DFT results

Task: estimate the r2SCAN+rVV10 result for a regular Si-O bond near the interface of SiO2 on the polar faces of 4H-SiC (0.1 Å into the amorphous SiO2 from interface 1, the Si face, (0001), of 4H-SiC against SiO2, total charge 0, reaction: Si-O + H2O → Si-OH + H-O) (remark: one path at one site in one model; the bonds that change differ from those named; more than one step, with one saddle converged; not checked against measurements).
Answer: E$_a$,fwd 5.18 eV and reverse energy barrier 0.17 eV

Q: What does r2SCAN give for a regular O atom near the interface of amorphous SiO2 on amorphous InGaZnO4 (model 2) (0.5 Å into the amorphous SiO2 from interface 2, total charge +1, reaction: O-H → H on another O, sought towards the channel's middle) (remark: one path at one site in one model; the start is hardly a minimum; not checked against measurements)?
A: The E$_a$,fwd is 0.00 eV and the energy difference between final and initial states, E$_f$ − E$_i$ is -0.10 eV.

Q: What does r2SCAN give for a near-interface Si dangling bond with three O neighbours in SiO$_2$/Si(001) (model 2) (2.6 Å into the amorphous SiO2 from interface 1, total charge 0, reaction: Si• + NH3 → Si-NH2 + H) (remark: one path at one site in one model; the released atom ends up bonded, not free; an end point may not be fully relaxed; a higher saddle may be missing; more than one step, with one saddle converged; not checked against measurements)?
A: The E$_a$,fwd is 0.55 eV.

Task: estimate the HSE06 result for V_O near the interface of SiO$_2$ on Si$_{0.75}$Ge$_{0.25}$(001), Si$_{0.75}$Ge$_{0.25}$ lattice-matched in plane to Si (0.9 Å into the Si0.75Ge0.25 from interface 1, total charge 0, reaction: Si-Si + H2 → Si-H + H-Si) (remark: one path at one site in one model; the reactants have a lower arrangement; not checked against measurements).
Answer: E$_a$,fwd 1.47 eV and energy difference between final and initial states, E$_f$ − E$_i$ -0.59 eV